Calculated properties

We ran rVV10 on ordered Au$_{2}$Te$_{0.5}$Se$_{0.5}$ (P4mm, tetragonal) and found that its bulk modulus K is 31 GPa.
When NbPdCu$_{4}$ (F-43m, cubic) is calculated with HSE06, the bulk modulus K is 173 GPa.
We ran PET-MAD-S 1.6 (machine-learned potential) on Sr2AlVO6 (Fm-3m) and found that its bulk modulus K is 184 GPa.
We ran PBEsol on K$_{3}$O$_{4}$Cl (I4/mmm, tetragonal) and found that its bulk modulus K is 22 GPa.
We ran PET-OMat-S (machine-learned potential) on Sr$_{2}$TeCl$_{2}$ (P-3m1, trigonal) and found that its bulk modulus K is 32 GPa.
We ran PBEsol on cesium hexachloroniobate(V) (CsNbCl$_{6}$) (R-3, rhombohedral) and found that its bulk modulus K is 11 GPa.
We ran PBEsol on Au$_{2}$AgZn (Pm, monoclinic) and found that its bulk modulus K is 141 GPa.
We ran PBEsol on Pb$_{3}$CdTeS$_{3}$ (Pmmm, orthorhombic) and found that its bulk modulus K is 56 GPa.
When LaAuSi (Pmma, orthorhombic) is calculated with PBEsol, the bulk modulus K is 90 GPa.
When ZrZnSn$_{2}$ (P4/mmm, tetragonal) is calculated with HSE06, the bulk modulus K is 86 GPa.
When In$_{2}$Ga$_{2}$AlAs$_{5}$ (Imm2, orthorhombic) is calculated with PBEsol, the bulk modulus K is 63 GPa.
When ordered In$_{0.8}$Ga$_{0.2}$N (Imm2, orthorhombic) is calculated with PBEsol, the bulk modulus K is 143 GPa.
When Sn3Si3GeC3 (Cm) is calculated with MACE-MPA-0 (machine-learned potential), the bulk modulus K is 93 GPa.
When MgCd$_{2}$ZnO$_{4}$ (R3m, rhombohedral) is calculated with PBEsol, the bulk modulus K is 113 GPa.
We ran SevenNet-0 (machine-learned potential) on Ga$_{4}$AlP$_{2}$Sb$_{3}$ (R3m, rhombohedral) and found that its bulk modulus K is 48 GPa.
When Ni$_{6}$Zn$_{2}$N (P4/mmm, tetragonal) is calculated with SevenNet-0 (machine-learned potential), the bulk modulus K is 190 GPa.
We ran PET-MAD-S 1.6 (machine-learned potential) on RaCaSe$_{2}$ (R-3m, rhombohedral) and found that its bulk modulus K is 41 GPa.
When Ga2Te5 (C2/m) is calculated with HSE06+D3(BJ), the bulk modulus K is 29 GPa.
We ran SevenNet-0 (machine-learned potential) on NbRh$_{2}$ (P6$_{3}$/mmc, hexagonal) and found that its bulk modulus K is 227 GPa.
We ran PBEsol on InGaAlBAsN3 (P1) and found that its bulk modulus K is 152 GPa.
When Ba$_{4}$CdTe$_{5}$ (I4/mmm, tetragonal) is calculated with PBEsol, the bulk modulus K is 33 GPa.
When Sc$_{2}$ZrTiCu$_{8}$ (I4/mmm, tetragonal) is calculated with PBEsol, the bulk modulus K is 131 GPa.
When InGa5BSb7 (R3m) is calculated with PBEsol, the bulk modulus K is 53 GPa.
We ran SevenNet-0 (machine-learned potential) on ordered AgI$_{0.75}$Br$_{0.25}$ (I-42m, tetragonal) and found that its bulk modulus K is 23 GPa.